{"compound": "a parallel bilayer of InSe sliding from AbbA BccB to AbbA CaaC stacking", "system": "under a vertical pressure of 0.5 GPa, sites lettered from the bottom, anions in capitals", "method": "rev-vdW-DF2", "remark": "the same calculation in r2SCAN+rVV10 missed its lab check; sensitive to the choice of valence shells", "width of a shear domain wall (Frenkel-Kontorova model) [nm]": 2.96}